Computed values

## RuSn2 (I4/mcm), In substituting for Sn, 1 in 16
hybrid DFT (HSE06) results
remark: doubtful: it includes the strain energy of another functional's geometry
substitution energy: 0.2 eV

## D024 Pt3Ti, Mo at the Ti position (site 1 of 2), 1 in every 8 substituted
MACE-MPA-0 (machine-learned potential) results
substitution energy: 2.6 eV